Calculated properties

According to LC-ωPBE-D3(BJ)/SMD//B3LYP-D4, aqueous-phase rupture of the Si–O linkage by HF in aluminum silicate modeled as the cluster SiF₃-OAl(OH)₂(H₂O) (3 further explicit waters, etchant at 1 mol/L, associative path) (remark: this method missed its lab check; includes the metal's uptake of water; the metal may hold too few waters; forms with a further bridge, which can be much lower, were left out) has a Gibbs energy of the reactant complex relative to the separated reactants (25 °C) of -17.0 kJ/mol, a Gibbs energy of the first transition state relative to the separated reactants (Si-F forms, 25 °C) of 2.2 kJ/mol, a Gibbs energy of the first intermediate relative to the separated reactants (adduct, 25 °C) of -23.2 kJ/mol, a Gibbs energy of the second transition state relative to the separated reactants (H transfer, 25 °C) of -7.9 kJ/mol, a Gibbs energy of the second intermediate relative to the separated reactants (adduct, 25 °C) of -10.2 kJ/mol and a Gibbs energy of the third transition state relative to the separated reactants (Si-O forms, 25 °C) of 16.4 kJ/mol.
According to DFT (PBEsol), grain boundary diffusion of Zn along the Σ7 (321)[-111] symmetric tilt boundary in fcc Rh (remark: the same calculation in r2SCAN missed its lab check; may depend on the cell's width) has a migration barrier of the Zn interstitial or interstitialcy (along [1-45]) of 1.82 eV.
According to DFT (r2SCAN), orthorhombic Si₂N₂O (space group Cmc2₁, #36) (sinoite structure, axes c < b < a, in tension along [001], other stresses relaxed) has a stiffness of the softest long-wavelength acoustic wave (at 17.5% tensile strain) of 45.3 GPa.
According to PBEsol on r2SCAN+rVV10 geometries, a perovskite (BaZrO₃)_8 cell with 1 O missing and In occupying 2 of the Zr positions (lowest arrangement found, stress-free, space group Pmm2, pseudocubic axes a ≤ b ≤ c) (remark: this method missed its lab check; its symmetry isn't settled) has an optical permittivity along a of 4.90, an optical permittivity along b of 4.91 and an optical permittivity along c of 4.73.
According to LAK on r2SCAN geometries, a Zn atom (bonded to 4 O at 1.89 to 2.00 Å) in amorphous In-Ga-Zn oxide (In:Ga:Zn = 2:1:3) (defect-free, quenched sample 3) (remark: such values missed their lab check; a learned potential made the glass) has a quadrupole coupling C_Q of ⁶⁷Zn of -19.6 MHz.
At the transition-state theory on r2SCAN+rVV10 with PBEsol's prefactor level, a single Bi adatom at an A step (with a square microfacet) of Pd(111) (remark: this method missed its lab check on barriers; the slab's magnetism may be an artefact; the prefactor is assumed, and may be tenfold off) shows a rate per path of descending the step by exchange (25 °C) of 9.8e+07 s⁻¹, a rate per path of descending the step by exchange (100 °C) of 6.8e+08 s⁻¹, a rate per path of descending the step by exchange (250 °C) of 6.1e+09 s⁻¹ and a rate per path of descending the step by exchange (400 °C) of 2.1e+10 s⁻¹.
According to harmonic transition-state theory on r2SCAN+rVV10//rev-vdW-DF2, the reaction SiBrCH₃* → SiCH₃* + Br* on Si-terminated ZrSi₂(021) (axes c < a < b) (remark: the same calculation in rev-vdW-DF2 missed its lab check on barriers) has a log10 of the forward rate constant in s⁻¹ (200 °C) of 9.6, a log10 of the forward rate constant in s⁻¹ (300 °C) of 10.1, a log10 of the forward rate constant in s⁻¹ (400 °C) of 10.5 and a log10 of the backward rate constant in s⁻¹ (300 °C, per site at unit coverages) of 2.4.
At the r2SCAN ΔSCF on r2SCAN+rVV10 geometries level, a Co atom (in C11H10Co2O5; bonded to 5 C and Co) of the adsorbed product of the step CCTBA → CO* + C11H10Co2O5* (CCTBA dissociates at its Co-C bond) on clean m-HfO₂(-111) (coverage 0.76 per nm²) (remark: not checked against measurements; the product may have lower forms; less sure for a transition metal in a compound) shows a core-level Co 2p3/2 binding-energy shift (relative to Co bonded to 5 C and Co in gaseous CCTBA) of -0.68 eV, an initial-state part of the Co 2p3/2 shift (relative to Co bonded to 5 C and Co in gaseous CCTBA) of 0.30 eV and a final-state (screening) part of the Co 2p3/2 shift (relative to Co bonded to 5 C and Co in gaseous CCTBA) of -0.98 eV.
According to rev-vdW-DF2, a 5-atom Pd cluster on bare rutile TiO2(110) (lowest form found, unreacted with the surface) (remark: the same calculation in r2SCAN+rVV10 missed its lab check; depends on the slab's thickness) has a binding energy per atom against isolated adatoms (positive if bound) of 0.99 eV, an energy to detach one atom as an isolated adatom of 1.62 eV, an energy per atom relative to the bulk metal of 1.36 eV, a binding energy per atom against free atoms (positive if bound) of 2.66 eV and an energy to split into adsorbed clusters of 3 and 2 atoms of 2.45 eV.
According to DFT (r2SCAN), an O atom (bonded to 3 In and 1 Ga; 3.10 Å from the defect) at an O vacancy (charge +2; the missing O was bonded to 2 Ga; nearest metals Ga at 2.2 Å, Ga at 2.7 Å, Ga at 2.9 Å, In at 3.4 Å and In at 3.5 Å) in In-Ga-O in the amorphous phase (In:Ga at. ratio 1:2) (remark: not checked against measurements; a learned potential made the glass; without the cell's charged background, about 0.2 eV higher per unit of positive charge; with the core hole its sign may differ) has an initial-state O 1s binding-energy shift (relative to its element's mean in the defect-free film) of -0.06 eV and an initial-state O 1s binding-energy shift (relative to the same atom without the defect) of 0.08 eV.
At the r2SCAN+rVV10 level, the reaction Zr-O-H* + SiMe3(NMe2) → Zr-O-SiMe3* + HNMe2 (next cycle's ligand exchange; following O-H* + ZrCl4 → O-ZrCl3* + HCl and then O-ZrCl3* + H2O → O-ZrCl2(OH)* + HCl and then O-ZrCl2(OH)* + H2O → O-ZrCl(OH)2* + HCl and then O-ZrCl(OH)2* + H2O → O-Zr(OH)3* + HCl; the grafted Zr is bonded to one O and one OH of the surface) on (101) face of α-cristobalite (SiO₂) bearing 4.9 single silanols (≡Si–OH) per square nanometre (1.63 nm² cell) shows a length of the new Si-O bond in the product of 1.66 Å.
At the binary-encounter-Bethe (BEB) theory on G0W0 levels//ωB97X-D3(BJ) level, gaseous AlH2Et (name: ethyldihydridoaluminium) (remark: not checked against measurements) shows a total electron-impact ionization cross section at 100 eV of 9.69 Å², a total electron-impact ionization cross section at 200 eV of 7.33 Å², a total electron-impact ionization cross section at 500 eV of 4.14 Å² and a total electron-impact ionization cross section at 1000 eV of 2.47 Å².
According to HSE06 on r2SCAN geometries, S-doped Si (Fd-3m, 3.9×10²⁰ cm⁻³, 0.781 at.% substitutional S) (periodic array of neutral dopants, at the undoped r2SCAN lattice, no spin-orbit coupling) (remark: not checked against measurements) has a calculated band gap of the undoped host of 1.143 eV.
According to optB88-vdW//rev-vdW-DF2, the surface reaction MoF₅* → MoF₄* + F* on silicon-terminated tetragonal MoSi₂(112) precovered with 6.5 CH₃/nm² (1.24 nm² cell) (remark: the same calculation in rev-vdW-DF2 missed its lab check on clean surfaces' barriers; the surface itself rearranges; the layer rearranges into a higher form than its reference, and a lower one may exist; the layer has a lower arrangement that the search missed; the saddle has no imaginary mode on a rigid slab; may include a further rebuilding of the surface) has an activation barrier from the adsorbed reactant of 0.28 eV.
According to transition-state theory with Eckart tunneling on ωB97M-V//ωB97X-D3(BJ), NbBr₅ + SiH₂Cl₂ → NbHBr₄ + SiHBrCl₂ (gas-phase ligand exchange) (remark: not checked against measurements) has a log10 of the reaction probability per collision (100 °C, high-pressure limit) of -14.7, a log10 of the reaction probability per collision (200 °C, high-pressure limit) of -12.9, a log10 of the reaction probability per collision (300 °C, high-pressure limit) of -11.7 and a log10 of the reaction probability per collision (400 °C, high-pressure limit) of -10.8.
At the harmonic transition-state theory on RPBE//rev-vdW-DF2 level, the reaction Pt(CH2CHCH2)2* → Pt(CH2CHCH2)* + CH2CHCH2* on Si-terminated PtSi(011) (axes b < a < c) precovered with 5.7 I per nm² (1.58 nm² cell) (remark: the layer rearranges into a higher form than its reference, and a lower one may exist; may be too fast, as any rise to the separated fragments isn't counted) shows a log10 of the reaction probability per collision from the gas (300 °C, if the layer doesn't block it) of -30.2.
According to r2SCAN+rVV10, the etch step SF6(g) → 4 F (each on 1 Si) + SF2 (on 1 C) (SF6 breaking its S-F bond) on adsorbate-free 4H-SiC(11-20) (1.07 nm² cell) has a Bader charge of the reacting S atom at the transition state of 3.81 e and a Bader charge of the reacting F atom at the transition state of -0.71 e.
At the ωB97M(2) with measured sublimation enthalpies and rev-vdW-DF2's formation energy of the solid level, the reaction 2 Ni(EtCp)2(g) + 3 Al(CH3)3(g) + 5/2 H2(g) → Ni2Al3(s) + 4 cyclo[C(CHCH3)CHCHCHCH](g) + 9 CH4(g) (remark: the same calculation in ωB97M-V missed its lab check) shows a reaction enthalpy at 298 K of -3.32 eV.
At the ωB97M-V/SMD//B3LYP-D4 level, the aqueous cleavage of the Ta-N bond of TaO(OH)2-NHTaO(OH)2 (a cluster model of the oxidised surface of a nitride of Ta) by F⁻ (3 further explicit waters, etchant at 1 mol/L, a path on which the metal first binds the new group) (remark: this method missed its lab check; the metal has fewer neighbors than in many solids, so may react far more easily than its film; the metal may hold too few waters; ωB97M-V's barriers on metals are below measured ones; forms with a further bridge, which can be much lower, were left out) shows a continuum solvation part of the Gibbs energy barrier at 25 °C of -9.2 kJ/mol, a zero-point part of the Gibbs energy barrier at 25 °C of -4.5 kJ/mol, a thermal enthalpy part of the Gibbs energy barrier at 25 °C of -0.3 kJ/mol and an entropic (-TΔS) part of the Gibbs energy barrier at 25 °C of -0.8 kJ/mol.
At the r2SCAN with HSE06 band edges level, a titanium interstitial defect (Tiᵢ) in cubic ordered ZnSe₀.₂₅S₀.₇₅ (space group P-43m, #215) (an ordered alloy) (remark: a lower state may be missing; less sure for a partly filled d or f shell; the host's gap may be too narrow) shows a transition level above valence band (+2/+1) of 1.71 eV and a transition level below conduction band (+2/+1) of 1.32 eV.
At the r2SCAN ΔSCF on r2SCAN+rVV10 geometries level, a Cl atom (in Cl2P; bonded to P; one of 2 alike) of reacted PCl3 (split into Cl2P (on Ge) and Cl (on Ge)) on clean (100) surface of germanium with p(2×2) ordering of buckled dimers (coverage 0.78 per nm²) (remark: not checked against measurements; other products may be lower; less sure, as electrons probably drifted into a level that the hole pulls down) shows a core-level Cl 2p3/2 binding-energy shift (relative to Cl bonded to P in gaseous PCl3) of -2.19 eV and a final-state (screening) part of the Cl 2p3/2 shift (relative to Cl bonded to P in gaseous PCl3) of -2.06 eV.
At the DFT (r2SCAN) level, a Ga atom (bonded to 5 O; 3.57 Å from the defect) at interstitial H (charge +1; as a hydroxyl; nearest metals Ga at 2.5 Å, In at 2.6 Å, Ga at 2.6 Å, Ga at 2.7 Å and In at 2.8 Å) in In-Ga-O in the amorphous phase (In:Ga at. ratio 1:5) (remark: such values missed their lab check; a learned potential made the glass) shows a quadrupole coupling C_Q of ⁷¹Ga of 14.3 MHz and a field-gradient asymmetry η of 0.42.
According to HSE06 on r2SCAN geometries, Si3Ge (P-4m2) with Te on 1.04% of the Si sites (3.8×10²⁰ cm⁻³) (ordered alloy, periodic array of neutral dopants, site beside 2 Si and 2 Ge, at the undoped r2SCAN lattice, site symmetry mm2, no spin-orbit coupling) (remark: not checked against measurements; another form is close in energy, and other methods may prefer it; its carriers are neither clearly free nor bound) has an energy of the conduction valley at 0.33 of the way from Γ to Z relative to the band edge (undoped host) of 0.180 eV and a change on doping in the energy of the conduction valley at 0.33 of the way from Γ to Z relative to the band edge of -0.061 eV.
At the optB88-vdW//rev-vdW-DF2 level, the reaction Sc(N(CH3)2)3* → Sc(CH3NCH2)(N(CH3)2)2* + H* on Al/Sc-terminated Al3Sc(111) precovered with 3.4 CH3CH(CH2)CH3 per nm² (2.03 nm² cell) (remark: the same calculation in rev-vdW-DF2 missed its lab check on clean surfaces' barriers) shows an activation barrier from the adsorbed reactant of 1.53 eV and an energy of the transition state relative to the gas-phase reactant of 0.45 eV.
At the DD-r2SCAN level, gallium substituting for zirconium (Ga_Zr) in m-ZrO₂ (net spin 3 μB at charge +2 and 2 μB at charge +1) (remark: the same atoms are lower as another defect; from an extrapolated curve; such values missed their lab check) shows a relaxation energy (charge +2, from the geometry of charge +1) of 1.13 eV and a Huang Rhys factor (charge +2, from the geometry of charge +1) of 28.
At the DFT (r2SCAN) level, Mg-doped polar orthorhombic (Pca2_1) HfO₂ with Mg on 3.12% of cation sites, compensating vacancies on 1.56% and uncompensated vacancies on 1.56% of the O sites (stress-free, one quasi-random Hf31MgO62 cell, uniform polarization reversal through the tetragonal structure) (remark: the same calculation in r2SCAN+rVV10 missed its lab check; real films switch at far lower fields) shows an intrinsic coercive field from the path's steepest slope (forward) of 17.2 MV/cm and an intrinsic coercive field from the path's steepest slope (backward) of 14.2 MV/cm.
According to r2SCAN+rVV10 with HSE06 band edges, titanium substituting for hafnium (Ti_Hf) in 1T-HfS₂ (in the growth that favours it most, with chemical potentials relative to the elements of -3.15 eV for Ti and -4 eV for Hf) (remark: the defect may not keep this charge in a larger cell; not checked against measurements) has a formation energy with Fermi level at valence band top (charge -2) of 3.91 eV.
According to PBE0-D3(BJ)//ωB97X-D3(BJ), the pre-reaction complex of the gas-phase ligand exchange NbI₅ + Al(CH₃)₂Cl → NbClI₄ + Al(CH₃)₂I (singlet) (remark: not checked against measurements) has an enthalpy at 298 K relative to the separated reactants of -42.1 kJ/mol.
At the r2SCAN+rVV10 with HSE06 band edges level, H on Se's site in MgZnSe2 (space group P-4m2) (an ordered alloy) (remark: the host's gap may be too narrow; this method missed its lab check) shows a transition level above valence band (+1/-1) of 2.41 eV and a transition level below conduction band (+1/-1) of 0.53 eV.
According to LAK on r2SCAN geometries, an O atom (bonded to 1 In, 2 Ga and 1 Zn; 3.16 Å from the defect) at an O vacancy holding one H (charge +1; as H on metal; the missing O was bonded to 1 In and 2 Ga; nearest metals Ga at 1.8 Å, Ga at 1.9 Å, In at 2.4 Å, Ga at 3.2 Å and Ga at 3.5 Å) in amorphous 1:4:1 indium-gallium-zinc oxide (remark: such values missed their lab check; a learned potential made the glass) has a quadrupole coupling C_Q of ¹⁷O of -4.49 MHz.
According to LC-ωPBE-D3(BJ)/SMD//B3LYP-D4, the aqueous cleavage of the Si-O bond of Si(OH)2F-OH by HO2⁻ (keeping its O-O bond) (3 further explicit waters, etchant at 1 mol/L, associative path) (remark: this method missed its lab check; the change with temperature is unreliable) has a log10 of the Eyring rate per bond in s⁻¹ (80 °C, 1 mol/L of etchant) of 4.3.
According to rev-vdW-DF2, the reaction Ir(CH2CHCH2)3(g) → Ir(s) + 3 CH2CCH2(g) + 3/2 H2(g) (remark: this method missed its lab check, putting depositions too far uphill) has an electronic reaction energy of 3.36 eV, a reaction free energy with each gas at 1 bar (200 °C) of 0.15 eV, a reaction free energy with each gas at 1 bar (300 °C) of -0.41 eV and a reaction free energy with each gas at 1 bar (400 °C) of -0.97 eV.